First-principles data

Task: estimate the DFT (PBEsol) result for Ta3W5 (R32).
Answer: density of states within about 0.4 eV of the Fermi energy 0.753 states/eV per atom and enthalpy of mixing ΔH_mix with respect to pure Pm-3n tungsten and Pm-3n tantalum -41.23 meV/atom

Task: estimate the DFT-LDA result for Al1 Pd1 Rh1 Zn1 (110) (P4mm) (film thickness 6.4 Å).
Answer: density of states within about 0.2 eV of the Fermi energy 0.390 states/eV per atom

Task: estimate the HSE06 hybrid DFT result for Ba1 Ca1 O2 (P4/mmm).
Answer: G_Hill 49.31 GPa, Young's modulus (Voigt–Reuss–Hill average) 124.7 GPa, ΔE_mix vs. Fm-3m BaO and Fm-3m CaO 193.7 meV/atom, Hill-averaged Poisson ratio 0.265, speed of sound (longitudinal, polycrystalline) 5.642 km s⁻¹ and polycrystalline shear wave velocity 3.191 km s⁻¹

Task: estimate the HSE06 hybrid DFT result for Sb5 Sc6 Se1 (010) (C2/m) (film thickness 6.1 Å).
Answer: density of states within about 0.2 eV of the Fermi energy 0.429 states/eV per atom

Q: What does r2SCAN meta-GGA give for SrCaMgP2 (Cmc21)?
A: The Θ_D (elastic) is 386.7 K.

Q: What does DFT (PBEsol) give for a neutral Pt vacancy (site 2 of 4) in Pt7Cu4 (P-1) (33-atom cell)?
A: The density of states within about 0.4 eV of the Fermi energy is 0.915 states/eV per atom.

Q: What does r2SCAN-L give for As3 Mg1 Rh6 Si1 (P-6m2)?
A: The density of states within about 0.4 eV of the Fermi energy is 0.466 states/eV per atom.

Q: What does DFT (PBEsol) give for Co1 Ir5 Rh4 (110) (P4/mmm) (film thickness 7.6 Å)?
A: The total magnetic moment per atom is 0.2 μ_B/atom.